Simulation summary

Calculations on orthorhombic Ba2AgO3 (space group Immm) with r2SCAN meta-GGA yield a density of 6.55 g/cm³, an energy above competing phases of -44 meV/atom and a cohesive energy of 4.62 eV/atom.